Crystal & System & Method & Remark & Result \\
\hline
amorphous SiO$_2$ (1.4 free OH per nm²) & ligand transfer O* + SOF2 → O-SOF* + F*, which hands F to a top Si atom (originally bonded to 4 O), cell area 1.45 nm² & transition-state theory on rev-vdW-DF2//r²SCAN+rVV10 & not checked against measurements; one patch of a glass that a learned potential made; the site is in a strained three-membered ring; the surface is metastable, as it has a lower form & log10(rate/s⁻¹) per free site, from the gas at 1 Torr and 150 °C -9.8; log10(rate/s⁻¹) per free site, from the gas at 1 Torr and 250 °C -7.8; log10(rate/s⁻¹) per free site, from the gas at 1 Torr and 350 °C -6.5; common logarithm of the elementary-step rate constant in s⁻¹ at 150 °C, referenced to the adsorbed state -2.4; common logarithm of the elementary-step rate constant in s⁻¹ at 250 °C, referenced to the adsorbed state 0.3; common logarithm of the elementary-step rate constant in s⁻¹ at 350 °C, referenced to the adsorbed state 2.1 \\
H/Si(110) at a coverage of one H on every top-layer Si atom & etch step (*Si)(*SiH)2Si• + CH3Cl(g) → (*Si)(*SiH)2SiCl + CH3(g) (the dangling bond taking Cl from CH3Cl), in-plane cell area of 1.25 nm² & transition-state theory on HSE06-D3(BJ)//r²SCAN+rVV10 with a CCSD(T) cluster correction & this method missed its lab check on barriers; semilocal DFT tends to lower or remove radicals' barriers & log10(r/s⁻¹) for barrier crossing per vacant site from the gas at 1 Torr and 25 °C -2.5; log10(r/s⁻¹) for barrier crossing per vacant site from the gas at 1 Torr and 250 °C 0.0; log10(r/s⁻¹) for barrier crossing per vacant site from the gas at 1 Torr and 600 °C 1.5; decadic logarithm of the barrier-crossing rate constant in s⁻¹ from the adsorbed state at 25 °C 3.9; decadic logarithm of the barrier-crossing rate constant in s⁻¹ from the adsorbed state at 250 °C 7.5 \\
Ge(111):H with one H per top Ge & etch step (*Ge)GeH2F + H(g) → *Ge• + GeH3F(g) (H• breaking the last Ge-Ge back bond), cell area 1.25 nm² & transition-state theory on RPBE//r²SCAN+rVV10 & r2SCAN+rVV10 missed its lab check on barriers; semilocal DFT tends to lower or remove radicals' barriers & log10(rate/s⁻¹) per free site, from the gas at 1 Torr and 25 °C 2.1; log10(rate/s⁻¹) per free site, from the gas at 1 Torr and 250 °C 3.4; log10(rate/s⁻¹) per free site, from the gas at 1 Torr and 600 °C 4.2 \\